Computed values

formula	symmetry	case	theory	remark	result
β-Si3N4(0001) covered with NH2 (6.0 nm⁻²) and NH (6.0 nm⁻²)	-	band of the free N-H stretch of hydrogen-bonded NH2 bonded to Si (the higher in wavenumber of 2 such; one mode per cell) at the reacting site after the step N-HfCl(NH2)2* + NH3 → N-Hf(NH2)3* + HCl (earlier: HfCl4 binds at N-H and loses Cl as HCl, then NH3 replaces the grafted group's Cl with NH2, releasing HCl (twice)), in-plane cell area of 1.5 nm²	PBEsol	such values missed their lab check in r2SCAN+rVV10; the product may have lower forms	harmonic vibrational frequency 3448 cm^-1
hafnium dioxide	Pca2_1	H–vacancy defect pair (H_i–V_O), charge -3, at a 3-fold site of O, C1 symmetry, local vibrational mode: the 3rd highest of 3	HSE06 at r2SCAN's lattice	the structure may be metastable in r2SCAN	harmonic frequency 879 cm^-1
α-cristobalite SiO2(101) with 4.9 single silanols per nm²	-	band of the Ge-O stretch of OH bonded to Ge (one mode per cell) at the reacting site before the step Ge-O-H* + Hf(NMe2)4 → Ge-O-Hf(NMe2)3* + HNMe2 (earlier: GeCl4 binds at O-H and loses Cl as HCl, then H2O replaces the grafted group's Cl with OH, releasing HCl (three times)), 1.6 nm² cell	PBEsol	such values missed their lab check in r2SCAN+rVV10	harmonic vibrational frequency 708 cm^-1
bare Ge(100), with buckled dimers (p(2×2))	-	band of the antisymmetric C-H stretch of CH3 bonded to N (the higher in wavenumber of 2 such; 11 modes per cell) at the reacting site after the step Hf(NMe2)4 → Hf(NMe2)3* + NMe2*, 1.3 nm² cell	rev-vdW-DF2	the product may have lower forms	intensity-weighted mean harmonic frequency 2966 cm^-1
clean, 2×1-reconstructed (001) face of silicon	-	band of the rock of SnH3 bonded to Ge (2 modes per cell) at the reacting site after the step SnH4(g) → SnH3* + H* (at neighbouring atoms of two dimers in one row (bare Ge and bare Ge)), in-plane cell area of 2.4 nm²	PBEsol	the product may have lower forms	intensity-weighted mean harmonic frequency 364 cm^-1
α-Al2O3	R-3c	C on Al's site next to Y on Al's site, charge +2, C1 symmetry, local vibrational mode: the highest of 3	r2SCAN	its lab check passed, but had no case like this	harmonic frequency 1432 cm^-1; harmonic vibrational wavenumber after ¹²C → ¹³C isotopic substitution of the defect's C 1390 cm^-1
zinc telluride	F-43m	N–Al defect pair (NTe–AlZn), charge 0, C3v symmetry, local vibrational mode: the 3rd highest of 4 found about its light atoms	HSE06 at r2SCAN's lattice	further local modes may be missing	harmonic wavenumber for a supercell of 64 lattice sites with single-k-point sampling 306 cm^-1
bare Ru(0001)	-	band of the antisymmetric C-H stretch of CH3 bonded to three Ru (6 modes per cell) at the reacting site after the step AlMe2* → AlMe* + Me* (earlier: AlMe3 monomer dissociates at its bond to Me), 1.0 nm² cell	r2SCAN+rVV10	such values missed their lab check in r2SCAN+rVV10; one Me had left the Al atom beforehand, which the equation doesn't show; the product may have lower forms	intensity-weighted mean harmonic frequency 2841 cm^-1; 0→1 transition wavenumber (Morse oscillator estimate) 2695 cm^-1; harmonic frequency with H replaced by D 2097 cm^-1
clean Ir(111) surface	-	band of the antisymmetric C-H stretch of CH3 bonded to N (2 modes per cell) at the reacting site after the step SiMe3* → SiMe2* + Me* (earlier: SiMe3(NMe2) dissociates at its bond to NMe2), in-plane cell area of 1.0 nm²	r2SCAN+rVV10	such values missed their lab check in r2SCAN+rVV10; the product may have lower forms	intensity-weighted mean harmonic frequency 3062 cm^-1; 0→1 transition wavenumber (Morse oscillator estimate) 2897 cm^-1; harmonic frequency with H replaced by D 2270 cm^-1
alpha-gallium(III) nitride	-	Ca–B defect pair (CaGa–BGa), charge -1, Cs symmetry, local vibrational mode: the 4th highest of 8 found about its light atoms, mostly of atoms other than the defect's B	r2SCAN	the structure may be metastable in r2SCAN; may lie within the host's longitudinal optical band	harmonic frequency 756 cm^-1; harmonic vibrational frequency with one ¹⁴N atom 1.46 Å from the defect's B replaced by ¹⁵N 750 cm^-1
amorphous InGaZnO4 slab bearing 6.9 OH per square nanometer of surface	-	gain peak (mostly the O-H stretch of hydrogen-bonded OH bonded to Sn) in the infrared difference spectrum (after less before, reacting groups only, field normal to the surface, 20 cm-1 line width) of the step O-SnMe3* + H2O → O-SnMe2(OH)* + CH4 (earlier: SnMe4 binds at O-H and loses Me as CH4), in-plane cell area of 1.2 nm²	r2SCAN+rVV10	such values missed their lab check in r2SCAN+rVV10; one small patch, and a learned potential made the glass; the product may have lower forms	harmonic vibrational frequency 3417 cm^-1
4H-SiC	P63mc	vanadium (V, which isn't a vacancy) on Si's site next to interstitial C, 4H polytype, charge 0, Cs symmetry, local vibrational mode: the highest of 3, mainly a stretch of C-C	r2SCAN	-	harmonic frequency 1520 cm^-1; harmonic vibrational wavenumber after ¹²C → ¹³C isotopic substitution of the defect's C 1486 cm^-1; ω_harm (¹²C → ¹³C at one C 1.35 Å from defect C) 1497 cm^-1
OH/H-terminated GaAs(110) (one OH on each surface Ga, one H on each surface As)	-	band of the O-H stretch of OH bonded to Ga (the higher in wavenumber of 2 such; one mode per cell) at the reacting site after the step O-H* + SiMe3(NMe2) → O-SiMe3* + HNMe2, in-plane cell area of 1.4 nm²	rev-vdW-DF2	the product may have lower forms	harmonic vibrational frequency 3654 cm^-1
NH2/H-terminated AlN(10-10) (one NH2 on each surface Al, one H on each surface N)	-	band of the scissor of NH2 bonded to Al (mixed with the scissor of NH2 bonded to Hf; 4 modes per cell) at the reacting site before the step N-H* + N-Hf(NH2)3* → (N)2Hf(NH2)2* + NH3 (earlier: HfCl4 binds at N-H and loses Cl as HCl, then NH3 replaces the grafted group's Cl with NH2, releasing HCl (three times)), in-plane cell area of 0.9 nm²	rev-vdW-DF2	-	intensity-weighted mean harmonic frequency 1521 cm^-1
wurtzite beryllia	P6_3mc	H–F defect pair (H_i–F_O), charge -2, Cs symmetry, local vibrational mode: the 3rd highest of 3	r2SCAN	-	harmonic frequency 1656 cm^-1; harmonic wavenumber for a supercell of 104 lattice sites with single-k-point sampling 1643 cm^-1; ω_harm (defect H → D) 1204 cm^-1
bare Mo(110)	-	band of the in-plane vibration of H bonded to three Mo (mixed with the up-and-down vibration of H bonded to three Mo; 2 modes per cell) at the reacting site after the step BH3 → BH2* + H*, 1.1 nm² cell	PBEsol	such values missed their lab check in r2SCAN+rVV10; the product may have lower forms	intensity-weighted mean harmonic frequency 819 cm^-1